DFT results

formula, symmetry, system, method, substitution energy [eV]
ordered In₀.₅Ga₀.₅As₀.₅Sb₀.₅, No. 31, "germanium atom occupying a gallium lattice site (GeGa), 1/8 substitution", HSE06, 1.42